Calculated properties

[r2SCAN] Co9Cu3O16 in C222, species: H2: exothermicity of the H2 uptake reaction = 2.18 eV per molecule, H2 mass uptake (step 1) = 0.31 %
[r2SCAN] V2O3 in C2/c, species: H2 O2: exothermicity of the H2 uptake reaction = 0.00 eV per molecule, H2 mass uptake (step 1) = 0.00 %, exothermicity of the O2 uptake reaction = 5.92 eV per molecule, O2 mass uptake (step 1) = 3.6 %